At the DFT-r2SCAN level, interstitially incorporated C close to where the Al₂O₃ film meets the 4H-SiC(0001) substrate (0.7 Å into the amorphous Al2O3 from interface 1, the Si face, (0001), of 4H-SiC against Al2O3, bonded to 1 C + 3 Si at charge +2, bonded to 4 Si at charge -2) (remark: one site in one model; a metastable level in HSE06; includes a wider rearrangement of the stack; its depth differs with its charge; the same calculation in HSE06 missed its lab check) shows a +2/+1 trap level above the valence band edge of 4H-SiC of 2.28 eV.
According to TASK, a C dangling bond (backed by three Si, a C adatom over a second-layer C) with added F near the interface of nitrided SiO2 on the polar faces of 4H-SiC (0.4 Å into the amorphous SiO2 from interface 1, the Si face, (0001), of 4H-SiC against nitrided SiO2) (remark: one site in one model; a metastable level in HSE06; a lower structure may be missing; the same calculation in HSE06 missed its lab check) has a +2/+1 trap level above the valence band edge of 4H-SiC of 0.90 eV.